Simulation summary

- Cs3K2AuSb2 (R-3m), +2.4% (0001) biaxial strain: r2SCAN unit-cell edge length a 6.400 angstrom, c 29.20 angstrom, mass per unit volume 4.412 g/cc, ⟨dNN⟩ 3.334 angstrom, minimum distance from K to its nearest neighbors 3.577 angstrom, longest K bond length in the first coordination shell 3.944 angstrom
- ordered Mg0.5Zn0.5Te (P-4m2), -1.5% (001) biaxial strain: r2SCAN unit-cell edge length a 4.365 angstrom, c 12.89 angstrom, mass per unit volume 4.665 g/cc, ⟨dNN⟩ 2.699 angstrom, minimum distance from Te to its nearest neighbors 2.655 angstrom, longest Te bond length in the first coordination shell 2.773 angstrom
- Ta2Mo (P4/mmm): r2SCAN unit-cell edge length a 3.235 angstrom, c 9.805 angstrom, mass per unit volume 14.82 g/cc, ⟨dNN⟩ 2.787 angstrom, mean nearest-neighbour (NN) distance of tantalum for a coordination number of 8 2.826 angstrom
- Al2CS (P-4m2), pressurized to 3 GPa: r2SCAN unit-cell edge length a 3.414 angstrom, c 5.084 angstrom, mass per unit volume 2.747 g/cc, ⟨dNN⟩ 2.051 angstrom, minimum distance from C to its nearest neighbors 1.958 angstrom, longest C bond length in the first coordination shell 1.958 angstrom